DFT results

Formula & Symmetry & System & Functional & Remark & Result \\
\hline
rhombohedral BaSiO$_{3}$ & R-3m, #166 & ε$_{biax}$ = -1.2% in the (11-20) plane & PET-OMat-S (machine-learned potential) & - & energy relative to the unstrained cell 3.596 meV/atom; mean in-plane stress, positive in tension -3.988 GPa \\
monoclinic YSc$_{5}$Se$_{3}$S$_{3}$ & Cm, #8 & - & PBEsol & - & density of states within about 0.4 eV of the Fermi level 0.323 states/eV per atom; shear modulus (Hill average) 60.17 GPa; Young's modulus (Hill average) 149.9 GPa; highest zone-centre vibration of the computed cell 366.2 cm⁻¹; energy of mixing from Sc2SeS and Y2SeS in the R3m structure 18.46 meV/atom; Poisson's ratio (Hill average) 0.246 \\
tetragonal CaZnN & P4$_{2}$/mmc, #131 & - & PBEsol & doubtful: two programs disagree under PBEsol & resistivity times mean free path, ρλ (along c) 39.72 10⁻¹⁶ Ω m² \\
orthorhombic Hf$_{2}$CoSn$_{3}$ & Cmmm, #65 & - & PBEsol & - & formation energy -0.09 eV per atom \\